DFT results

Task: estimate the GGA-PBE result for tetragonal Mn2GaPb2 (P4/m).
Answer: formation energy from the elements 0.4 eV/atom

Q: What does B3LYP give for γ-CuBr?
A: The calculated Eg is 2.6 eV.
In experiments on it, the band gap is 3.07 eV (zinc blende, 0 K, direct).